Task: estimate the r2SCAN+rVV10 result for a freestanding (10-10)-oriented film of wurtzite ZnO (P63mc, 6 cation layers thick) (2×1 cell, with 1 × (O replaced by 2 Cl) on each face per 34 Å² cell) (remark: not checked against measurements).
Answer: mean bond length of Cl bound to 2 cations (at the surface) 2.34 Å, mean Bader charge of Cl bound to 2 cations (at the surface) -0.59 e, mean bond length of Cl bound to 3 cations (at the surface) 2.38 Å, mean Bader charge of Cl bound to 3 cations (at the surface) -0.61 e, mean bond length of O bound to 3 cations (at the surface) 1.87 Å and mean Bader charge of O bound to 3 cations (at the surface) -1.23 e